Computed values

Crystal, Symmetry, Theory, Width of the hyperbolic region [eV], ⟨ε2^inter⟩ (800–2500 nm)
orthorhombic La3Pd3Ge, "Imm2, orthorhombic", r²SCAN, 0.00, 39
Sr8IrGa2, C2/m, r²SCAN, 0.00, 25
monoclinic Sr5Ga2Sn5, "C2/m, monoclinic", r²SCAN, 0.63, 19
monoclinic Ru2Rh, "Cm, monoclinic", r²SCAN, 0.00, 75
orthorhombic MgAu2In, "Pmmn, orthorhombic", r²SCAN, 0.00, 41
orthorhombic La3ZrAs4, "Cmmm, orthorhombic", r2SCAN+rVV10, 0.00, 3.3
rhombohedral MnRh3Zn3, "R-3m, rhombohedral", r²SCAN, 0.00, 28
orthorhombic SrIrGa3, "Cmcm, orthorhombic", r²SCAN, 0.00, 32
SrPd4As3, P4/mmm, r²SCAN, 0.00, 23
CuGa5, I4/mcm, r²SCAN, 0.00, 100
tetragonal Sc2IrAu, "P4/mmm, tetragonal", r²SCAN, 0.00, 21
rhombohedral ScCu9Ga2, "R-3m, rhombohedral", r²SCAN, 0.00, 54
Ca2Cu2Au, C2/m, r²SCAN, 0.00, 35
LaPt2GaGe, P4/nmm, r²SCAN, 0.00, 36
Ca2Pt4Ga3Si, P-4m2, r²SCAN, 0.00, 49
tetragonal CoNi5, "P4/mmm, tetragonal", r²SCAN, 0.00, 33
rhombohedral SrCa2YAu4, "R-3m, rhombohedral", r²SCAN, 0.00, 24
hexagonal MgCuGa, "P-62m, hexagonal", r²SCAN, 0.00, 59
Ru2AlB2, I4/mmm, r²SCAN, 1.24, 8.9
monoclinic Ca2Ag2Ge, "C2/m, monoclinic", r²SCAN, 0.00, 25
Nb2IrS6, C2/m, r2SCAN+rVV10, 0.48, 2.7
Ta6NbRu2, C2/m, r²SCAN, 0.00, 55
hexagonal CrCo7, "P-6m2, hexagonal", r²SCAN, 0.00, 56
InHf4N3, P63/mmc, r²SCAN, 0.00, 47
Y2Sc3, I4/mmm, r²SCAN, 0.00, 33
orthorhombic Zn2InGa4, "Immm, orthorhombic", r²SCAN, 0.00, 81
trigonal Sc3P2S, "P-3m1, trigonal", r²SCAN, 0.00, 5.3
Ca3Au4Al7, C2/m, r²SCAN, 0.00, 53
trigonal La2Y, "P-3m1, trigonal", r²SCAN, 0.00, 39
rhombohedral CaY2Rh9, "R-3m, rhombohedral", r²SCAN, 0.00, 59
Ca2Rh2Zn3Ga, Cm, r²SCAN, 0.00, 43
tetragonal Fe5B2P, "I4/mcm, tetragonal", r²SCAN, 0.00, 41